Calculated properties

At the r2SCAN level, Ba₂Bi₂O₂Te₃ (#12) shows a mean nearest-neighbour distance of Bi of 2.116 Å. At the HSE06 level, Sr₂Bi₂O₂S₃ (#12) shows a mean nearest-neighbour distance of Bi of 2.061 Å.